| Formula | System | Method | Remark | Result |
|---|---|---|---|---|
| substitutional P on an In site near the Al2O3/InP(001) interface with In-terminated InP | 0.9 Å into the InP from interface 1, the upper cation-terminated (001) face of InP against Al2O3, at a site bonded to 3 O + 2 P | HSE06 | one site in one model; one charge is only metastable; a charge may be bound only by the small cell; this method missed its lab check | trap energy E_T − E_V for the -1/-2 transition, with respect to the InP valence band 1.51 eV; energy from the -1/-2 defect transition level up to the InP CBM -0.19 eV; (-1/-2) charge transition level above the VBM of amorphous Al2O3 3.24 eV; energy from the -1/-2 transition level up to the amorphous Al2O3 CBM 2.20 eV |
| interstitial H near the interface of HfO2 on In-terminated InP(001) | 0.1 Å into the amorphous HfO2 from interface 2, the lower cation-terminated (001) face of InP against HfO2, bonded to 1 O at charge +1, bonded to 1 O at charge -1 | r2SCAN | one site in one model; one charge is only metastable; includes a wider rearrangement of the stack; the H stays a proton, with its electrons on the stack's own atoms; the same calculation in HSE06 missed its lab check | trap energy E_T − E_V for the +1/-1 transition, with respect to the InP valence band 1.18 eV |